Calculated properties

- Au1 Cu1 Hg1 S4 Sn1 (space group I-4): DFT-LDA average volume per atom 21.6 Å^3/atom
- La2Ni3Ge (space group P-6m2), -0.5% biaxial strain in the (0001) plane: HISS+SOC average volume per atom 19.9 Å^3/atom
- Tl2ZrCl4IBr (space group Cm), +1.5% biaxial strain in the (001) plane: r2SCAN meta-GGA average volume per atom 32.7 Å^3/atom
- Bi1 O1 Sb1 Sr4 (space group I4mm): DFT-LDA average volume per atom 29.3 Å^3/atom